Simulation summary

We ran HSE06 on tetragonal Ba1 Ca2 O1 Sb2 Sr1 (I4mm) and found that its formation energy is -1.78 eV atom⁻¹.
We ran GGA-PBEsol on Ni3Ag2Cu2 (C2/m) and found that its longitudinal sound speed in the polycrystalline material is 4.988 km s⁻¹, its S-wave velocity of the polycrystalline material is 2.383 km s⁻¹ and its elastic Debye temperature θD is 344.8 K.
When C6H2F4O2 (P21/c) is calculated with mBEEF (remark: doubtful), the hole conductivity effective mass (directional harmonic mean) is 3.412 m_0.
When Sr2Au2Bi (Immm) is calculated with MACE-MPA-0 (machine-learned potential) (remark: doubtful: it relaxed to a cell whose proportions differ from the given one's by over 8%), the incompressibility is 38 GPa.
When Cu3CS4 (I-42m) (-0.5% uniaxial strain along [001]) is calculated with HISS (remark: doubtful: the average over energy may be far from the value at the Fermi level itself, and can even change the other way), the mean density of states in a window of roughly ±0.2 eV centred on EF is 0.532 states/eV per atom.
We ran PET-OMat-S (machine-learned potential) on LaY2Co2B2O3 (I4/mmm) (+0.5% biaxial strain in the (001) plane) and found that its volume is 12.7 Å^3/atom.
We ran r2SCAN+D3(BJ)-ATM on monoclinic C2 N2 O6 S2 (C2/c) and found that its formation energy is -0.67 eV atom⁻¹.
When trigonal Ga2 Rh2 Sn1 (P-3m1) is calculated with r²SCAN, the calculated density is 9.107 g/cm3, the nearest-neighbor distance averaged over all atoms is 2.506 Å, the a is 4.362 Å, the lattice constant c is 5.135 Å and the average of the 11 shortest interatomic distances from the Ga site is 2.854 Å.
When cubic N1 O3 Sc4 (Pm-3m) is calculated with GGA-PBEsol (remark: without LO-TO splitting), the highest phonon wavenumber at q = 0 (without LO–TO splitting) is 498 cm⁻¹.
When rhombohedral O8 Pd4 Sr1 (R-3m) ((0001) biaxial strain, ε = +1.5%) is calculated with r²SCAN, the volume is 15.3 Å^3/atom.
We ran r2SCAN+rVV10 on SnTaMoS6 (P3m1) and found that its formation energy is -0.80 eV atom⁻¹.
We ran HSE06 on tetragonal Ge2 Mo1 V2 (P4/mbm) and found that its incompressibility is 205 GPa.
We ran r2SCAN-L on tetragonal Al2 Fe1 Pd1 (P4/mmm) and found that its volume is 12.8 Å^3/atom.
We ran SevenNet-l3i5 (machine-learned potential) on tetragonal ordered TaPtAl0.5In0.5 (P-4m2) and found that its lowest zone-centre optic mode frequency (negative when imaginary) is 66.78 cm⁻¹.
When monoclinic Mo1 Ti2 (C2/m) is calculated with BLYP, the mean density of states in a window of roughly ±0.2 eV centred on EF is 1.185 states/eV per atom.
When tetragonal Au1 Ga2 La1 Rh1 (P4/nmm) is calculated with r²SCAN, the mean density of states in a window of roughly ±0.2 eV centred on EF is 0.736 states/eV per atom.